Calculations on the AlAs(110)/Ge(110) heterointerface with r²SCAN+rVV10 yield a valence offset (film less substrate) of -1.17 eV. In the lab, the interface of Ge with AlAs shows a valence band offset of 0.95 eV (in size, photoemission).
Calculations on the Pb2ZrTiO6(110) [perovskite (100)]/MgGeAs2(001) heterointerface with r²SCAN+rVV10 with HSE06 band edges yield a valence offset (film less substrate) of -1.91 eV.
With r²SCAN+rVV10 with HSE06 band edges, we obtain for the La2Si2O7(011)/LaNbO4(010) heterointerface a valence offset (film less substrate) of 0.47 eV and a conduction offset (film less substrate) of 2.15 eV.
With HSE06, we obtain for I-42d CuInSe2(103) on I-42d AgAlSe2(103), fit 2 (remark: not checked against measurements) a valence offset (film less substrate) of 0.69 eV and a conduction offset (film less substrate) of -0.89 eV.